Calculated properties

We ran DFT (PBEsol) on a (100) thin film of ZrPd₂Cu (~8 Å thick ({110} of the parent tetragonal lattice), outermost Cu replaced by Ni) and found that its work function is 4.25 eV.
When the MnAl(101) surface (I4₁/amd) (6.6 Å slab) is calculated with DFT (PBEsol), the work function is 4.08 eV.
When a (001) thin film of Ti₂Co (~10 Å thick ({100} of the parent cubic lattice), outermost Ti replaced by Nb) is calculated with hybrid DFT (HSE06) (remark: doubtful), the work function is 4.02 eV.
We ran hybrid DFT (HSE06) on the (100) surface of Pt5Ni4 (C2/m) (8.0 Å film) and found that its work function is 4.58 eV.
When a (100) thin film of TiAu (≈14-Å-thick layer) is calculated with hybrid DFT (HSE06) (remark: doubtful), the work function is 4.28 eV.
We ran DFT (r2SCAN) on the (100) surface of Pt4Cu3 (I4/mmm) (6.8 Å film) and found that its work function is 4.81 eV.
When the (111) surface of PtCu3 (Pm-3m) (8.5 Å film) is calculated with DFT (r2SCAN), the work function is 4.97 eV.
When the Mg₃Au₂Zn(110) surface (P4/mmm) (11.7 Å slab) is calculated with r²SCAN+SOC, the work function is 4.07 eV.
We ran DFT (r2SCAN) on the WRu₃(100) surface (I4/mmm) (5.7 Å slab) and found that its work function is 4.72 eV.
We ran hybrid DFT (HSE06) on the HfInSe₂(112̄0) surface (R3m) (5.4 Å slab) and found that its work function is 4.16 eV.
We ran DFT (r2SCAN) on the Sr₂Ca₂Mg(110) surface (I4/mmm) (11.7 Å slab) and found that its work function is 2.74 eV.
We ran DFT (PBEsol) on the PtCu₅Zn₆(001) surface (Immm) (11.5 Å slab) and found that its work function is 4.62 eV.
We ran r²SCAN+rVV10 on the (110) surface of MgV2Rh3 (P4/mmm) (8.0 Å film) and found that its work function is 4.58 eV.
When the ZrTa₂(101̄0) surface (P6₃/mmc) (9.6 Å slab) is calculated with DFT (r2SCAN), the work function is 3.82 eV.
We ran DFT (r2SCAN) on the Hf₅Mn₄Ru(110) surface (P4/mmm) (4.4 Å slab) and found that its work function is 4.04 eV.
We ran DFT (PBEsol) on the (110) surface of GdP (Fm-3m) (10.0 Å film) and found that its work function is 3.68 eV.